First-principles data

| Crystal | Case | Functional | Remark | Thermochemical threshold energy at 0 K [eV] |
|---|---|---|---|---|
| gas-phase dissociative ionization e⁻ + ZrMeF2 → ZrF2 + CH3⁺ + 2 e⁻ | - | r²SCAN-D4//ωB97X-D3(BJ) | not checked against measurements; a ground state's spin is unsure | 13.19 |
| gas-phase ion-pair formation e⁻ + ZrCpMe2 → ZrMe2⁺ + Cp⁻ + e⁻ | - | CCSD(T)//ωB97X-D3(BJ) | not checked against measurements | 9.11 |
| the gas-phase dissociative ionization e⁻ + Ni(CO)3(PF3) → Ni(CO)3⁺ + PF3 + 2 e⁻ | - | r²SCAN-D4//ωB97X-D3(BJ) | not checked against measurements; the double hybrid and the other functionals disagree | 9.98 |
| dissociative electron capture by SrH to give Sr + H⁻ in the gas phase | - | CCSD(T)//ωB97X-D3(BJ) | not checked against measurements | 0.90 |
| process TaF₂Cl₂(g) + e⁻ → TaF₂Cl(g) + Cl⁺(g) + 2e⁻ | - | CCSD(T)//ωB97X-D3(BJ) | not checked against measurements | 17.00 |
| gas-phase ion-pair formation e⁻ + OtBu → Me2CO⁺ + CH3⁻ + e⁻ | parent molecule: tert-butoxyl radical | r²SCAN-D4//ωB97X-D3(BJ) | not checked against measurements | 9.50 |
| the gas-phase dissociative ionization e⁻ + AlCl2(OH2) → AlCl2⁺ + H2O + 2 e⁻ | - | CCSD(T)//ωB97X-D3(BJ) | not checked against measurements | 8.64 |
| gas-phase dissociative ionization e⁻ + Nb(NtBu)Br3 → Nb(NtBu)Br2⁺ + Br + 2 e⁻ | - | B2GP-PLYP-D3(BJ)//ωB97X-D3(BJ) | not checked against measurements | 11.40 |
| electron-induced dipolar dissociation of gaseous HO₂ into O⁻ and OH⁺ | parent molecule: hydroperoxyl radical | CCSD(T)//ωB97X-D3(BJ) | not checked against measurements | 14.24 |
| the gas-phase dissociative electron attachment e⁻ + FeCl2(CO)3 → FeCl(CO)3⁻ + Cl | - | PBE0-D3(BJ)//ωB97X-D3(BJ) | not checked against measurements; a ground state's spin is unsure | -0.03 |
| gas-phase ion-pair formation e⁻ + Co(MeCp)2 → Co(MeCp)⁺ + MeCp⁻ + e⁻ | - | B2GP-PLYP-D3(BJ)//ωB97X-D3(BJ) | not checked against measurements | 9.03 |
| process GeH₂(g) + e⁻ → GeH(g) + H⁺(g) + 2e⁻ | - | B2GP-PLYP-D3(BJ)//ωB97X-D3(BJ) | not checked against measurements | 16.41 |
| electron-induced dipolar dissociation of gaseous RuOCl₃ into O⁻ and RuCl₃⁺ | - | CCSD(T)//ωB97X-D3(BJ) | not checked against measurements; some of this molecule's thresholds have a large triples correction | 12.37 |
| the gas-phase dissociative ionization e⁻ + SiH3(OEt) → SiH2(OEt)⁺ + H + 2 e⁻ | - | ωB97M-V//ωB97X-D3(BJ) | not checked against measurements | 10.72 |
| gas-phase dissociative ionization e⁻ + ZnEtCl → ZnEt + Cl⁺ + 2 e⁻ | - | r²SCAN-D4//ωB97X-D3(BJ) | not checked against measurements | 17.63 |
| gas-phase DEA channel MnBr(CO)₃ + e⁻ → MnBr(CO)₂⁻ + CO | - | ωB97M-V//ωB97X-D3(BJ) | not checked against measurements; the double hybrid and the other functionals disagree; a ground state's spin is unsure; spin-contaminated | -1.06 |
| gas-phase dissociative ionization e⁻ + As(iPr)Cl2 → As(iPr)Cl⁺ + Cl + 2 e⁻ | - | PBE0-D3(BJ)//ωB97X-D3(BJ) | not checked against measurements | 11.21 |
| gas-phase dissociative electron attachment e⁻ + Si2Me6 → SiMe3⁻ + SiMe3 | - | B2GP-PLYP-D3(BJ)//ωB97X-D3(BJ) | not checked against measurements | 2.61 |
| the gas-phase dissociative ionization e⁻ + Mo(NMe2) → Mo + NMe2⁺ + 2 e⁻ | - | PBE0-D3(BJ)//ωB97X-D3(BJ) | not checked against measurements; a ground state's spin is unsure; the ion is taken intact, though it has a lower isomer | 10.80 |
| the gas-phase dissociative ionization e⁻ + SnMe3(OAc) → SnMe2(OAc)⁺ + CH3 + 2 e⁻ | - | B2GP-PLYP-D3(BJ)//ωB97X-D3(BJ) | not checked against measurements | 8.77 |
| gas-phase dissociative electron attachment e⁻ + GeMe(OMe)2 → Ge(OMe)2 + CH3⁻ | - | ωB97M-V//ωB97X-D3(BJ) | not checked against measurements | 0.87 |
| gas-phase dissociative ionization e⁻ + GaMe(O2CH) → Ga(O2CH) + CH3⁺ + 2 e⁻ | - | CCSD(T)//ωB97X-D3(BJ) | not checked against measurements | 10.84 |
| the gas-phase dissociative ionization e⁻ + MoCl4Br → MoCl4⁺ + Br + 2 e⁻ | - | r²SCAN-D4//ωB97X-D3(BJ) | not checked against measurements | 10.12 |
| the gas-phase dissociative ionization e⁻ + ZnH(NEt2) → ZnH + NEt2⁺ (rearranged) + 2 e⁻ | - | ωB97M-V//ωB97X-D3(BJ) | not checked against measurements | 8.13 |